First-principles data

We ran PET-OMAD-S+D3(BJ) (machine-learned potential) on HfZrSn2S8 (Pm) (-2% biaxial strain in the (001) plane) and found that its E(ε) − E(0) is 6.073 meV/atom and its mean in-plane stress (negative in compression) is -2.395 GPa.

We ran PBE+U on B6 O15 V4 (R3, no. 146) and found that its net spin moment is 0.16 μB/atom.

We ran GGA-PBEsol on intermetallic Ni2MnGa (Fm-3m, no. 225) and found that its average volume per atom is 11.7 Å3/atom.

We ran PET-OMat-S (machine-learned potential) on Li12 Mn4 O11 S1 (Amm2, no. 38) (biaxial ε_∥ = +2%, (010) plane) (remark: not the ground state) and found that its average volume per atom is 11.5 Å3/atom.

We ran GGA-PBEsol on the strontium niobium titanium oxide Sr2NbTiO6 (I4/m, no. 87) and found that its formation enthalpy is -3.15 eV/atom.

We ran CHGNet 0.3.0 (machine-learned potential) on BiSbO4 (Cmmm) (+0.8% uniaxial strain along [001]) and found that its E(ε) − E(0) is 0.392 meV/atom and its stress along the uniaxial loading direction (positive for tension) is 1.278 GPa.

When the lanthanum bismuth aluminum oxide LaBiAl2O6 (R32, no. 155) is calculated with r²SCAN, the hole effective mass m_h* harmonically averaged over directions is 1.872 m₀.

We ran PET-MAD-S 1.6 (machine-learned potential) on C2 Si1 Ti1 (P3m1, no. 156) and found that its lowest zone-center optical phonon frequency (negative if imaginary) is 61.09 cm-1.

We ran GGA-PBEsol on intermetallic LuYOsMg (F-43m, no. 216) and found that its D(E) averaged from about 0.2 eV below to about 0.2 eV above E_F is 0.593 states/eV per atom and its mean magnitude of the group velocity on the Fermi surface is 4.616 10⁵ m/s.

When ordered NiGe0.25Si0.75 (R3, no. 146) (biaxial ε_∥ = -0.5%, (0001) plane) is calculated with GGA-PBE, the unit cell dimension a is 6.406 Å, the lattice constant c is 8.063 Å, the ρ is 6.809 g/cm^3, the mean nearest-neighbour distance is 2.384 Å, the minimum first-shell distance around Ge is 2.465 Å and the largest Ge–ligand distance in the first coordination shell is 2.491 Å.

When antifluorite potassium telluride is calculated with LDA, the Hill shear modulus is 7.40 GPa, the modulus of elasticity (Hill average) is 19.35 GPa, the elastic stiffness c11 is 26.81 GPa, the elastic stiffness c12 is 11.79 GPa and the elastic stiffness c44 is 7.32 GPa.

When a 2D slab of ordered WS1.5Se0.5 is calculated with r²SCAN (remark: doubtful), the hole effective mass m_h* harmonically averaged over directions is 0.407 m₀.